Calculated properties

According to r²SCAN+rVV10, the reaction Ge-Se + NH3 → Ge-NH2 + H-Se of one molecule with one Ge-Se bond in GeSe2 (amorphous) (initial adsorbate-free structure, one representative bond, r = 2.38 Å, attacked atom Ge (neighbors Se ×4), leaving atom Se (neighbors Ge ×2, bond angle 80°)) (remark: a learned potential made the glass) has a Bader effective charge of the Ge being attacked of 1.00 e and an atoms-in-molecules (AIM) net charge of the leaving selenium of -0.50 e.

At the LAK ΔSCF on r²SCAN geometries level, a Ga atom (with a share of the trapped electrons; neighbours O at 1.85, 1.85 and 1.94 Å; nearest metal Ga at 2.46 Å; 1.43 Å from the defect) at an O vacancy with one H 2.2 Å away (charge -1; as H on metal; the missing O was bonded to 2 Ga and 2 Zn; the metals nearest to the vacant site are Ga at 1.4 Å, Ga at 1.6 Å, Zn at 2.1 Å, Zn at 2.6 Å and Zn at 2.7 Å) in amorphous Ga-Zn-O with Ga:Zn = 1:1 (remark: not checked against measurements; a learned potential made the glass; metals trap two of the electrons; without the cell's charged background, about 0.2 eV higher per unit of positive charge) shows a Ga 2p core-level shift (CLS) from the mean Ga binding energy in the pristine film of -0.50 eV.

At the r²SCAN+rVV10 level, TaCl5 adsorbed on W(110), with half a layer of O in threefold hollows (2×1) (coverage 0.88 per nm², intact) (remark: at best metastable, as a reacted form is lower in r2SCAN+rVV10) shows an energy cost of deforming the surface to its adsorbed geometry of 0.57 eV, a molecular deformation energy on adsorption of 1.94 eV, an interaction energy between the distorted adsorbate and distorted surface of -4.25 eV, an E_ads,nl (nonlocal dispersion part of the adsorption energy) of -0.80 eV, a change in vibrational zero-point energy (ZPE) due to adsorption of 0.02 eV and a highest harmonic wavenumber of the adsorbate of 398 1/cm.

According to r²SCAN+rVV10, the reaction O-Ti(OiPr)3* → O-TiH(OiPr)2* + Me2C=O (β-hydride elimination; following O-H* + Ti(OiPr)4 → O-Ti(OiPr)3* + iPrOH; the grafted Ti is bonded to one O and one OH of the surface) on hydroxylated anatase TiO2(001), with 4.7 terminal OH per nm² (1.28 nm² cell) has a Ti-H internuclear distance across the new bond in the optimized product structure of 1.70 Å.

According to vdW-DF2, Ti(OiPr)4 adsorbed on bare Pt(111) (molecularly adsorbed at 0.60 per nm²) has a shortest Ti-Pt bond length between adsorbate and surface of 2.96 Å.

According to ωB97M-V//r²SCAN+rVV10, ClF3 adsorbed on GaN(0001) with OH on 3/4 of the top Ga atoms and H2O on the remaining 1/4 (molecularly adsorbed at 0.95 per nm²) (remark: not checked against measurements; the slab has an unscreened polarization field; the surface is metastable, as it has a lower form; at best metastable, as a reacted form is lower in r2SCAN+rVV10) has an Ead (negative values indicate attraction to the surface) of -0.57 eV.

According to B3LYP-D4/C-PCM, acid hydrolysis of the Mo–O bond in the MoO3 cluster model MoO2(OH)-OMoO2OH by aqueous H3O⁺ (2 extra explicit H2O, [etchant] = 1 M, hydrolysis pathway) (remark: this method missed its lab check; the metal has fewer neighbors than in many solids, so may react far more easily than its film; the metal may hold too few waters; ωB97M-V's barriers on metals are below measured ones; forms with a further bridge, which can be much lower, were left out) has a ΔG at 25 °C from the lower to the upper of the two points defining the ωB97M-V barrier of 70.5 kJ/mol.

At the r²SCAN level, a Ga vacancy near the Al2O3/As-terminated In0.5Ga0.5As(001) interface (5.4 Å into the In0.5Ga0.5As from interface 2, the lower As-terminated (001) face of In0.5Ga0.5As against Al2O3, at a site bonded to 4 As, Fermi level at the VBM of In0.5Ga0.5As, against α-Ga) (remark: one site in one model; the defect moves or rebonds away from this site; not converged with the cell's size; not checked against measurements) shows a defect formation energy in charge state +1 of 2.49 eV.

According to HISS, a Ga vacancy near the interface of pseudomorphic In0.5Ga0.5As on InP(001) (2.3 Å into the In0.5Ga0.5As from interface 1, at a site bonded to 4 As, Fermi level at the VBM of In0.5Ga0.5As, against α-Ga) (remark: one site in one model; the defect moves or rebonds away from this site; a hybrid's energy for a metal is a doubtful reference; not checked against measurements) has a defect formation energy in charge state +3 of 3.05 eV and a defect formation energy in charge state +2 of 3.44 eV.

At the r²SCAN level, Ir diffusion via vacancies in Ta2AlC [P63/mmc] (on the Al sublattice, in a pair with one Al vacancy) (remark: not checked against measurements) shows a vacancy–solute binding energy, positive for attraction of -0.04 eV.

At the DD-r²SCAN level, a complex of substitutional Al and substitutional In (AlGe–InGe) in Ge (germanium) (N↑ − N↓ equivalent to 0 μB at q = 0 and 1 μB at q = -1) (remark: the pair isn't bound at some charges; such values missed their lab check) shows an Eem for electron capture at q = 0 (vertical, if radiative) of 0.54 eV, a vertical electron photoionization energy of the defect in charge state -1 of 0.65 eV, a classical (Franck-Condon) emission energy for radiative hole capture at charge -1 of 0.05 eV and a vertical excitation energy from the VBM to the defect level, initial charge state 0 of 0.16 eV.

According to r²SCAN, N interstitial migration in MoP (molybdenum phosphide) [P-6m2] (highest TS for 2D diffusion in the (001) plane, N coordination: 1 P + 2 Mo) has a minimum N-P distance of 1.68 Å, a minimum N-Mo distance of 1.92 Å, a N offset from the nearest ideal P position of 1.47 Å and a N jump distance of 2.01 Å.